First-principles data

We ran DD-r²SCANH on LiAlF4 [Cccm] and found that its excess of the least direct gap over the band gap by DD-r2SCANH is 0.00 eV.
When vacancy-ordered double perovskite Rb2PtCl6 [Fm-3m] is calculated with DFT-r2SCAN, the formation energy is -1.5 eV per atom. Experimentally, Rb2PtCl6 (Fm-3m) has a formation enthalpy of -1245.6 kJ/mol (298 K).
When EuIrGe$_{2}$ [Cmcm] is calculated with DFT-r2SCAN, the shear modulus is 30 GPa and the Young's modulus is 81 GPa.
We ran r²SCAN+D4 on NH4H2PO2 [Cmme] and found that its density is 1.69 g/cm³ and its energy above competing phases is 21 meV/atom. As measured, it has a density of 1.634 g/cm³ (298 K).
We ran DFT-r2SCAN on K$_{3}$TlO$_{2}$ [P$\bar{4}$m2] and found that its volume is 22 Å³ per atom.
When AgMnO$_{2}$ [C2/m] is calculated with r²SCAN+U, the formation energy is -1.4 eV per atom.
We ran DFT-r2SCAN on TaFe2Co [F-43m] and found that its formation energy is -0.1 eV per atom.
When YCoAl$_{2}$ [Cmcm] is calculated with DFT-PBE, the volume is 18 Å³ per atom.